Simulation summary

According to r2SCAN+rVV10, the reaction Se-Se + CH3OH → Se-OCH3 + H-Se of one molecule with one Se-Se bond in amorphous GeSe2 (at one 2.38 Å bond picked for a low transition state, with the attacked Se bonded to 1 Ge and 1 Se, and the leaving Se to 1 Ge and 1 Se at an angle of 96° to the bond) (remark: a learned potential made the glass; a higher saddle may lie on the way; counted from a lower form of the glass) has a transition-state ΔZPE with respect to the free molecule and the bare glass of -0.10 eV.
According to r2SCAN+rVV10, the reaction Ti-O + CH3OH → Ti-OCH3 + H-O of one molecule with one Ti-O bond in amorphous TiO2 (at one 1.95 Å bond picked as typical, with the attacked Ti bonded to 6 O, and the leaving O to 3 Ti at angles of 107° and 135° to the bond) (remark: a learned potential made the glass; other bonds change too; rough, as the saddle's unstable mode wasn't resolved; the attacked bond doesn't fully break; a higher saddle may lie on the way) has a transition-state ΔZPE with respect to the free molecule and the bare glass of 0.11 eV.
According to r2SCAN+rVV10, the reaction Ge-O + HBr → Ge-Br + H-O of one molecule with one Ge-O bond in GeO2 in the amorphous state (one typical bond, r = 1.75 Å, θ(Ge–O–Ge) = 135°, nearest neighbors of attacked Ge: 4 O, of leaving O: 2 Ge) (remark: a learned potential made the glass; other bonds change too; the highest of 2 saddles; rough, as the saddle's unstable mode wasn't resolved; the attacked bond doesn't fully break) has a transition-state ΔZPE with respect to the free molecule and the bare glass of 0.15 eV.